First-principles data

Crystal & Space group & System & Theory & Remark & Result & experiment \\
\hline
ThRh2 & P63/mmc & at 4.5 GPa & r2SCAN & - & softest optical mode frequency at q = 0 (negative if unstable) 64.48 cm⁻¹ & - \\
Ba$_{2}$NbO$_{6}$Zr & P4/mmm, #123 & - & SevenNet-l3i5 (machine-learned potential) & - & softest optical mode frequency at q = 0 (negative if unstable) 72.50 cm⁻¹ & - \\
alpha-BFO & - & - & PET-OMat-S (machine-learned potential) & without LO-TO splitting & top zone-centre optical mode 620 cm⁻¹ & highest zone-centre phonon 525 cm⁻¹ (rhombohedral R3c, bulk sample, E mode, Raman spectroscopy) \\
Hf2ZrSnO8 & I-42m & - & HSE06@PBE & - & calculated bandgap energy 5.51 eV & - \\
ordered Mg$_{0.5}$Zn$_{0.5}$O & Cm, #8 & -1.5% biaxial strain parallel to (001) & HSE06@PBE & - & calculated bandgap energy 3.76 eV & Mg0.5Zn0.5O (alloy): band gap 4.5 eV (film) \\
La3FeAl2O9 & P4/mmm & - & revPBE & - & near-Fermi-level density of states (DOS, window half-width ≈ 0.4 eV) 0.183 states/eV per atom; spin polarization around the Fermi energy -59.93 % & - \\
ordered Sc$_{0.75}$Al$_{0.25}$N & C2/m, #12 & - & PBEsol & - & bulk modulus 219 GPa & - \\
F$_{6}$NaTiTl & F$\bar{4}$3m, #216 & - & r2SCANh & - & calculated E$_{g}$ (direct) 4.885 eV & - \\
GeMnPt & P$\bar{6}$2m, #189 & - & PBE & - & formation enthalpy -0.29 eV atom⁻¹ & - \\
CoGeRuSi & P2$_{1}$, #4 & at the lattice parameters of CoNiGeSi & PBE & - & average nearest-neighbor distance ⟨d$_{NN}$⟩ 2.332 Å; avg. NN distance at the Ru site (13 neighbors) 2.628 Å & - \\
CrSi$_{4}$W & Cmmm, #65 & - & BLYP & - & near-Fermi-level density of states (DOS, window half-width ≈ 0.2 eV) 0.093 states/eV per atom & - \\
CoNiPdPt & Pmmm, #47 & - & EAM (force field) & - & mean atomic volume 12.9 Å³/atom & - \\
ordered CdS$_{0.5}$Se$_{0.5}$ & C2/m, #12 & +1.5% biaxial strain parallel to (100) & PBE & - & mean atomic volume 22.7 Å³/atom & - \\
InGaZnO$_{4}$ (IGZO) & R3m, #160 & +1.6% biaxial strain parallel to (0001) & r2SCAN+rVV10 & doubtful & orientationally averaged effective hole mass (harmonic average) 1.213 mₑ & - \\
AlGaInN$_{3}$ & Cc, #9 & uniaxial strain ε = -0.8% along [010] & PET-OMAD-S (machine-learned potential) & - & mean atomic volume 12.2 Å³/atom & - \\
LuO$_{8}$ScTa$_{2}$ & P2, #3 & - & r2SCAN & - & calculated E$_{g}$ (direct) 4.700 eV & - \\